| Crystal | Space group | System | Theory | Remark | Result |
|---|---|---|---|---|---|
| one H2 molecule on free-standing monolayer h-BN with a ten-atom hole (two fused rings) whose 8 rim atoms each carry one H | - | the relaxed defect's two sides differ, and one is called the upper | RPBE-D3(0) on r²SCAN+rVV10 geometries | r2SCAN+rVV10 missed its lab check on the few such cases measured | adsorption energy (in its physisorption well on the upper side, negative if bound) -0.104 eV |
| tetragonal LuCu4Al8 | I4/mmm, no. 139 | r2SCAN-optimized geometry | r²SCAN+SOC | - | areal ballistic conductance for transport normal to the (001) plane 0.473 ×10¹⁵ S/m²; areal ballistic conductance for transport normal to the (100) plane 0.415 ×10¹⁵ S/m²; areal ballistic conductance for transport normal to the (110) plane 0.439 ×10¹⁵ S/m²; areal ballistic conductance for transport normal to the (101) plane 0.453 ×10¹⁵ S/m²; areal ballistic conductance for transport normal to the (111) plane 0.445 ×10¹⁵ S/m² |
| gaseous Pd(O2CH)2⁺ | - | doublet, cation of: bis(formato)palladium | ωB97X-D3(BJ) | - | Pd–O distance (center to ligand) 2.007 angstrom; smallest oxygen–palladium–oxygen angle 64 deg; max. bond angle O-Pd-O 180 deg |
| CO2/a-HfO2 with 6.7 surface OH groups per nm² | - | coverage 0.84 per nm², reacted: CHO3 (with OH from the surface, on Hf) | ωB97M-V//r²SCAN+rVV10 | not checked against measurements; one small patch, and a learned potential made the glass; other products may be lower | reactive adsorption energy E_ads vs. gas-phase adsorbate (more negative = stronger binding) -0.56 eV |
| protolysis reaction TiCl4(g) + CH3CH(CH3)OH(g) → Ti(CH3CH(CH3)O)Cl3(g) + HCl(g) | - | - | ωB97X-D3(BJ) | - | length of the new titanium–oxygen bond in the first reaction product 1.71 angstrom; Ti-O Mayer BO (bond formed, product 1) 1.20; Hirshfeld charge q(Ti) in the first product 0.47 e; H-Cl distance (new bond, second product) 1.28 angstrom; Mayer bond index for the H-Cl bond formed in the second product 0.99 |
| Al(CH3CH(CH2)CH3)2* + RhCl(PF3)2* → Al(CH3CH(CH2)CH3)2Cl* + Rh(PF3)2* on the Al/Rh-terminated RhAl(110) surface | - | - | r²SCAN+rVV10//rev-vdW-DF2 | the same calculation in rev-vdW-DF2 missed its lab check; no saddle, as the path falls straight to the products | barrier along the proposed path, relative to the separately adsorbed reactants 0.19 eV |
| loss of one O atom from adsorbed CCCHO to the Mo(111) surface, leaving CHCC* and O* | - | - | optB88-vdW//rev-vdW-DF2 | not checked against measurements | energy change of the surface reaction, each species adsorbed on its own -0.91 eV |
| the aqueous conversion of [Pb(C2H6O7P2)(H2O)3] (roughly square pyramidal, singlet, ligand bound by 2 phosphoryl O, protonated at alcohol O and phosphoryl O ×2) to [Pb(C2H6O7P2)(H2O)2] (seesaw, singlet, ligand bound by 2 phosphoryl O, protonated at alcohol O and phosphoryl O ×2) | - | balanced by liquid water; ligand, in any protonation state: 1-hydroxyethane-1,1-diphosphonate | ωB97M-V/SMD//B3LYP-D4 with no outer waters | not checked against measurements | standard Gibbs energy change at 25 °C -7.2 kJ/mol |
| amorphous InGaZnO4 surface at a coverage of 6.9 OH per nm² | - | Cl atom (bonded to Al, and to Ga of the surface) of intact adsorbed AlCl3, adsorbate coverage of 0.86 per nm² | r²SCAN+rVV10 | one small patch, and a learned potential made the glass; the surface is metastable, as it has a lower form; a bond of the surface opens | r(Cl-Al) 2.21 angstrom; Cl–Ga bond length to the surface 2.58 angstrom; Δz above the uppermost heavy atom of the adsorbate-free surface 0.5 angstrom |
| surface reaction chain-C6(ads) → CCCCC(ads) + C(ads) on the Al-terminated (100) surface of RuAl | - | chain-C6: a chain of bare carbon atoms | optB88-vdW//rev-vdW-DF2 | the same calculation in rev-vdW-DF2 missed its lab check | activation energy from the adsorbed reactant 1.69 eV |
| one Bi atom on free-standing monolayer 1T-TiS2 with two S vacancies, one in each face and as close as they can be | - | - | HSE06+rVV10 on r²SCAN+rVV10 geometries | not checked against measurements; the empty opening is metastable; assumes that the spin changes freely | trans-sheet penetration energy barrier measured from the as-landed position 1.18 eV |
| amorphous Ga2O3 | - | O atom (bonded to 3 Ga at 1.85 to 2.00 Å), sample 2, generated by quenching, no defect introduced | LAK on r²SCAN geometries | such values missed their lab check; a learned potential made the glass | ¹⁷O quadrupole coupling C_Q (eQV_zz/h) 4.51 MHz |